DFT results

When cesium yttrium zirconium selenide (Cs3Y3ZrSe8) in R-3m, no. 166 is calculated with r2SCAN+rVV10 shifted to the HSE06 gap, the n_∞ is 2.33, the high-frequency dielectric constant ε_∞ is 5.44, the n(589 nm) is 2.55, the static electronic birefringence is 0.133, the Δn at 589 nm is 0.230 and the direct absorption edge (α = 1 μm⁻¹) is 2.45 eV.